DFT results

Task: estimate the rev-vdW-DF2 result for the band of the antisymmetric C-H stretch of CH3 bonded to N (the lower in wavenumber of 2 such; 5 modes per cell) at the reacting site after the step Si-H* + Hf(NEtMe)4 → Si-Hf(NEtMe)3* + HNEtMe on hydrogen-terminated silicon (100)-(2×1) with one hydrogen atom at each end of every dimer (simulation cell of 1.2 nm²) (remark: not checked against measurements; the product may have lower forms).
Answer: infrared intensity (per cell, field normal to the surface) 40 km/mol

Task: estimate the rev-vdW-DF2 result for the band of the N-N stretch of NH2 bonded to Hf and N (mixed with the wag of NH2 bonded to Hf and N; one mode per cell) at the reacting site after the step O-HfCl3* + N2H4 → O-HfCl2(NHNH2)* + HCl (earlier: HfCl4 binds at O-H and loses Cl as HCl) on α-cristobalite SiO2(101) surface with 4.9 single silanol groups per nm² (simulation cell of 1.6 nm²) (remark: not checked against measurements; the product may have lower forms).
Answer: infrared intensity (per cell, field normal to the surface) 0.3 km/mol